Simulation summary

1. wurtzite ZnTe [#186], uniaxial strain ε = -2% along [11-20]: Stillinger-Weber (force field) elastic strain energy 1.951 meV atom⁻¹, tension-positive uniaxial stress -1.116 GPa
2. CH8N4O4Te [#2], biaxially strained by +1% in the (100) plane: SevenNet-0+D3(BJ) (machine-learned potential) elastic strain energy 0.100 meV atom⁻¹, average in-plane stress (tensile positive) 0.154 GPa
3. La4Ni3PtO10 [#2], (001) plane strained biaxially by -3%, remaining dimensions unchanged: DFT-PBEsol (remark: doubtful) elastic strain energy 29.34 meV atom⁻¹, average in-plane stress (tensile positive) -13.59 GPa
4. RbGaHf2O6 [P4/mmm], +4.5% biaxial strain in the (110) plane, other dimensions held: MACE-MPA-0+D3(BJ) (machine-learned potential) elastic strain energy 55.80 meV atom⁻¹, average in-plane stress (tensile positive) 12.03 GPa
5. hcp Ni [P63/mmc], +0.75% shear strain between [0001] and [1-100]: EAM (force field) elastic strain energy 0.093 meV atom⁻¹, shear component of the stress tensor 0.364 GPa
6. B-Ta2O5, under uniaxial strain of -4.5% in the [100] direction, other dimensions fixed: DFT-r2SCAN elastic strain energy 26.80 meV atom⁻¹, tension-positive uniaxial stress -15.69 GPa
7. Zr4TiMg5 [#123], (001) plane strained biaxially by +2%, remaining dimensions unchanged: PET-OMAD-S (machine-learned potential) elastic strain energy 6.932 meV atom⁻¹, average in-plane stress (tensile positive) 2.581 GPa
8. Li2O [Pnma], -0.75% uniaxial strain along [001]: PET-MAD-S 1.6+D3(BJ) (machine-learned potential) elastic strain energy 0.199 meV atom⁻¹, tension-positive uniaxial stress -1.196 GPa
9. Cs4IrS4 [C2/m], +3% uniaxial strain along [100]: PET-OMat-S+D3(BJ) (machine-learned potential) (remark: not the ground state) elastic strain energy 1.871 meV atom⁻¹, tension-positive uniaxial stress 0.520 GPa
10. Hf3Br2Cl4 [#156], biaxially strained by -2.25% in the (0001) plane: PET-OMat-S+D3(BJ) (machine-learned potential) elastic strain energy 10.81 meV atom⁻¹, average in-plane stress (tensile positive) -3.831 GPa
11. Ga4Al2AsSb5 [#5], biaxially strained by +1% in the (001) plane: MACE-MPA-0 (machine-learned potential) elastic strain energy 1.529 meV atom⁻¹, average in-plane stress (tensile positive) 0.847 GPa
12. PbTe [P63/mmc], +2% uniaxial strain along [0001], other dimensions held: DFT (LDA) elastic strain energy 3.512 meV atom⁻¹, tension-positive uniaxial stress 1.651 GPa
13. Cd2Zn4S5Te [P3], -4.5% biaxial strain in the (0001) plane: Stillinger-Weber (force field) elastic strain energy 48.60 meV atom⁻¹, average in-plane stress (tensile positive) -7.798 GPa
14. alpha2-Ti3Al, biaxially strained by -0.5% in the (11-20) plane: MACE-MPA-0+D3(BJ) (machine-learned potential) elastic strain energy 0.440 meV atom⁻¹, average in-plane stress (tensile positive) -0.873 GPa
15. Ti2FeIr2CuGa2 [#115], (001) plane strained biaxially by -1.5%, remaining dimensions unchanged: BEEF-vdW (remark: doubtful) elastic strain energy 8.186 meV atom⁻¹, average in-plane stress (tensile positive) -6.073 GPa
16. HfSi5N8 [#82], biaxially strained by +3% in the (001) plane: DFT-r2SCAN elastic strain energy 18.20 meV atom⁻¹, average in-plane stress (tensile positive) 9.611 GPa